DFT results

Mo((CH3)3CNH2)((CH3)3CN)N adsorbed on Mo/N-terminated β-Mo2N(001)
functional: rev-vdW-DF2
shortest adsorbate-surface Mo-Mo bond length: 2.57 Å
minimum adsorbate–surface N–Mo distance: 2.05 Å
longest carbon-carbon bond length in the adsorbate: 1.54 Å
max. Mo-N bond length (adsorbate): 2.26 Å
max. C-N bond length (adsorbate): 1.51 Å

MoO((CH3)3CN)/Mo(111)
functional: rev-vdW-DF2
shortest adsorbate-surface Mo-Mo bond length: 2.46 Å
minimum adsorbate–surface N–Mo distance: 2.10 Å
minimum adsorbate–surface O–Mo distance: 2.05 Å
d(C–C) in the adsorbate: 1.54 Å
intra-adsorbate Mo–N bond length: 2.03 Å
intra-adsorbate C–N bond length: 1.48 Å